Simulation summary

| Compound | Symmetry | Case | Functional | Remark | Result |
|---|---|---|---|---|---|
| SnMn2CaO6 | R3, no. 146 | indium substituting for tin (In_{Sn}), 1 in 4 | r²SCAN | - | calculated largest eigenvalue gap in the neighborhood of the Fermi level 0.593 eV; calculated highest occupied to lowest unoccupied eigenvalue gap 0.000 eV |
| Ca3Sr3As4P2 | P-62m, no. 189 | neutral phosphorus-on-arsenic antisite (P_{As}), 36-atom cell | HSE06 | - | calculated largest eigenvalue gap in the neighborhood of the Fermi level 0.789 eV; calculated highest occupied to lowest unoccupied eigenvalue gap 0.789 eV |
| ScHfPd6 | P63/mmc | Mn substituting for Sc, 1 in 4 | r²SCAN | - | a 5.617 angstrom; lattice parameter c 9.175 angstrom; mean distance between the dopant and its 12 nearest neighbours 2.802 angstrom; ΔV_atom/V_atom -0.558 % |
| Pd2ScLa | P4/mmm, no. 123 | neutral lanthanum vacancy (V_{La}), 32-atom cell | HSE06 | - | density of electronic states g(E) within roughly 0.4 eV on either side of the Fermi level 0.585 states/eV per atom |
| Sn2La5O12 | C2/m, no. 12 | thallium substituting for tin (Tl_{Sn}), 1 in 4 | HSE12s | - | density of electronic states g(E) within roughly 0.4 eV on either side of the Fermi level 0.717 states/eV per atom |
| In4Se3S | P2/m, no. 10 | 2D slab, 1 layer | HSE12s | - | calculated band gap 2.43 eV |
| Nb2Hf4C3N3 | P2/m, no. 10 | neutral hafnium vacancy (V_{Hf}) (site 1 of 2), 24-atom cell | LDA | - | density of electronic states g(E) within roughly 0.4 eV on either side of the Fermi level 0.277 states/eV per atom |
| MgCd2STe2 | Imm2 | (010) surface, 6.6 Å film | TM | - | E_vac − E_VBM 5.61 eV |
| Al3Cu2Ni2 | R3m, no. 160 | palladium substituting for nickel (Pd_{Ni}) (site 2 of 2), 12.5% Pd | r2SCAN+rVV10 | - | density of electronic states g(E) within roughly 0.4 eV on either side of the Fermi level 0.497 states/eV per atom |
| ZrAu2 | I4/mmm | (110) surface, 5.0 Å film | LDA | doubtful: it includes the strain energy of another functional's geometry | surface formation energy 1.67 J m⁻² |
| SnAu3La3Mg2 | Amm2, no. 38 | gallium substituting for magnesium (Ga_{Mg}), 1 in 8 | BEEF-vdW | doubtful: it includes the strain energy of another functional's geometry | substitution energy -0.06 eV |
| Si2GeSn | Fmm2 | (010) surface, 9.7 Å film, hydrogen-capped | PET-OMAD-S (machine-learned potential) | - | surface formation energy with respect to the bulk and H2 molecules 0.243 J m⁻² |
| ZnPt6Sb | P4/mmm, no. 123 | neutral platinum vacancy (V_{Pt}) (next to 8 Pt and 4 Zn), 32-atom cell, from the pure elements | HSE06 | doubtful: it includes the strain energy of another functional's geometry | defect formation energy 1.79 eV |
| (1 1 0)-oriented CuPt3 surface | P4/mmm, no. 123 | 9.7 Å film | HISS | - | vacuum work function 5.58 eV |
| Ni2Co5Rh | Pmmn, no. 59 | - | PET-OMat-S (machine-learned potential) | - | G_VRH 89.55 GPa; E_Hill 227.4 GPa; Poisson's ratio (Hill) 0.270; v_L (polycrystal) 5.481 km/s; v_t (polycrystal) 3.077 km/s; θ_D from elastic constants 454.3 K |
| Ga5In3P2Sb6 | Pmm2, no. 25 | selenium substituting for phosphorus (Se_{P}) (next to 2 Ga and 2 In), 1 in 4 | HSE06 | doubtful: it includes the strain energy of another functional's geometry | substitution energy -0.06 eV |